Compound	Case	Functional	Remark	0 K thermochemical threshold energy [eV]
gas-phase dissociative electron attachment e⁻ + c-C5H10 → C5H9 (SMILES [CH]1CCCC1) + H⁻	parent molecule: cyclopentane	CCSD(T)//ωB97X-D3(BJ)	not checked against measurements	3.36
gas-phase DEA channel IrF(NH2) + e⁻ → IrF⁻ + NH2	-	B2GP-PLYP-D3(BJ)//ωB97X-D3(BJ)	not checked against measurements; a ground state's spin is unsure; spin-contaminated	1.98
gas-phase dissociative ionization e⁻ + nOctSH → CH2CH2CH2CH2CH2CH2SH⁺ (rearranged) + C2H5 + 2 e⁻	parent molecule: 1-octanethiol	CCSD(T)//ωB97X-D3(BJ)	not checked against measurements	9.14
gas-phase EI fragmentation pathway B(SH)3 + e⁻ → [B(SH)2]⁺ + SH + 2e⁻	-	CCSD(T)//ωB97X-D3(BJ)	not checked against measurements	11.23
gas-phase dissociative electron attachment e⁻ + Ti(C5Me5)(OMe) → Ti(OMe) + C5Me5⁻	-	B2GP-PLYP-D3(BJ)//ωB97X-D3(BJ)	not checked against measurements; a ground state's spin is unsure	3.26
the gas-phase ion-pair formation e⁻ + GeH3(NCO) → GeH2(NCO)⁺ + H⁻ + e⁻	-	CCSD(T)//ωB97X-D3(BJ)	not checked against measurements	10.63
gas-phase Cl⁺ formation via e⁻ + CaCl → Ca + Cl⁺ + 2e⁻	-	ωB97M-V//ωB97X-D3(BJ)	not checked against measurements	17.05
the gas-phase dissociative ionization e⁻ + ZnMe(NC4H8) → Zn(NC4H8) + CH3⁺ + 2 e⁻	ligand: pyrrolidino	ωB97M-V//ωB97X-D3(BJ)	not checked against measurements	13.00